crystal & symmetry & case & functional & calculated minimum direct band gap [eV] \\
\hline
BiPO$_{4}$ & Cmcm & - & DD-r2SCANH & 6.705 \\
MgPbZnSe3 & P3m1 & on the lattice of MgHgZnSe3 & HSE06 & 1.843 \\